First-principles data

r2SCAN+rVV10 run on bare Si(100), with buckled dimers (p(2×2)), reaction GaMe3 → GaMe2* + Me* (dissociative adsorption), 1.18 nm² cell (remark: not checked against measurements) finished: pre-reaction adsorption energy (negative = energetically favorable) = -0.55 eV, reaction energy ΔE (separated reactants → product) = -2.95 eV
RPBE//r2SCAN+rVV10 run on amorphous SiO2 with 4.1 OH per nm², etch step (*O)SiF3 + PF5(g) → *OPF4 + SiF4(g) (PF5 breaking the last Si-O back bond; once the site has reacted with 2 HF), at the Si that starts bonded to F at 1.56, F at 1.57, F at 1.57 and O at 1.60 Å, whose 1.60 Å bond breaks, 1.45 nm² cell (remark: not checked against measurements; one patch of a glass that a learned potential made; one site of one small amorphous model; the surface is metastable, as it has a lower form) finished: energy of adsorption before reaction (negative = favourable) = 0.39 eV, E(separated products) − E(separated reactants) = 0.08 eV, rxn energy (sep. reactants → sep. products, best site found) = -0.13 eV, reaction energy from separated reactants to adsorbed products = 0.66 eV